DFT results

crystal	case	method	remark	result
amorphous HfO$_2$ with 6.7 OH per 100 Å² of surface	reaction O-[C3H9Si]* + MoO2Cl2 → O-MoOCl2(O[C3H9Si])* at a full inhibitor layer of (dimethylamino)trimethylsilane (bound by SiMe3(NMe2) + H* → SiC3H9* + C2H7N; 2.5 per nm²), less one molecule per cell,, simulation cell cross-section 1.19 nm²	r²SCAN+rVV10	one patch of a glass that a learned potential made	min of the two reacting Si-O distances at the TS 1.90 Å; longer reacting Si-O distance at the transition state 2.10 Å; Mo–O distance of the forming or breaking bond in the activated complex 1.90 Å
amorphous Al$_2$O$_3$ with 7.2 OH per 100 Å² of surface	reaction O-[C3H9Si]* + MoO2Cl2 → O-MoOCl2(O[C3H9Si])* at a full inhibitor layer of (diethylamino)trimethylsilane (bound by SiMe3(NEt2) + H* → SiC3H9* + C4H11N; 2.7 per nm²), simulation cell cross-section 1.11 nm²	r²SCAN+rVV10	one patch of a glass that a learned potential made; the slab has a lower form	min of the two reacting Si-O distances at the TS 1.90 Å; longer reacting Si-O distance at the transition state 1.95 Å; Mo–O distance of the forming or breaking bond in the activated complex 2.08 Å
amorphous SiO$_2$ with 4.1 OH per 100 Å² of surface	reaction O-[C3H9Si]* + HfCp(OMe)3 → O-Hf(C5H5)(OMe)2* + [C3H9Si]OMe (HfCp(OMe)3 = (cyclopentadienyl)trimethoxohafnium) at a full inhibitor layer of (dimethylamino)trimethylsilane (bound by SiMe3(NMe2) + H* → SiC3H9* + C2H7N; 2.8 per nm²), less one molecule per cell,, simulation cell cross-section 1.45 nm²	r²SCAN+rVV10	an unconfirmed saddle; one patch of a glass that a learned potential made; the slab has a lower form	min of the two reacting Si-O distances at the TS 1.87 Å; longer reacting Si-O distance at the transition state 2.08 Å; min of the two reacting Hf-O distances at the TS 2.16 Å; longer reacting Hf-O distance at the transition state 2.39 Å
amorphous TiO2 with 4.1 OH per nm²	reaction O-[C5H13O2Si]* + MoO2Cl2 → O-MoOCl2(O[C5H13O2Si])* at a full inhibitor layer of trimethoxy(propyl)silane (bound by Si(nPr)(OMe)3 + H* → SiC5H13O2* + CH4O; 2.0 per nm²), 1.46 nm² cell	r²SCAN+rVV10	an unconfirmed saddle; one patch of a glass that a learned potential made	min of the two reacting Si-O distances at the TS 1.85 Å; longer reacting Si-O distance at the transition state 2.05 Å; Mo–O distance of the forming or breaking bond in the activated complex 2.03 Å
amorphous Ta2O5 with 4.7 OH per nm²	reaction O-[C4H12NSi]* + MoO2Cl2 → O-MoOCl2(O[C4H12NSi])* at a full inhibitor layer of bis(dimethylamino)dimethylsilane (bound by SiMe2(NMe2)2 + H* → SiC4H12N* + C2H7N; 3.1 per nm²), 1.27 nm² cell	r²SCAN+rVV10	one patch of a glass that a learned potential made; the slab has a lower form	min of the two reacting Si-O distances at the TS 1.83 Å; longer reacting Si-O distance at the transition state 2.06 Å; Mo–O distance of the forming or breaking bond in the activated complex 2.31 Å